Within mBEEF, MgIrLi2 (F-43m, No. 216) is found to have a cell volume per atom of 14 Å3/atom.